First-principles data

Fr2CuAgO4 [Amm2] (+1% uniaxial strain along [100]) was studied in GGA-PBEsol, where its softest optical mode frequency at q = 0 (negative if unstable) equals 42.36 1/cm.

MgCd4SSe4 [R3m] (on the lattice of MgZn4SSe4) was studied in GGA-PBEsol, where its softest optical mode frequency at q = 0 (negative if unstable) equals -33.27 1/cm.

γ-PbCsI₃ [Pnma, #62] (uniaxially strained by -2.4% along [100]) was studied in GGA-PBEsol, where its softest optical mode frequency at q = 0 (negative if unstable) equals 16.98 1/cm.

Within HSE, PdNb₂ [I4/mcm, #140] (in the unit cell of Nb₂Ni) is found to have a softest optical mode frequency at q = 0 (negative if unstable) of 71.07 1/cm.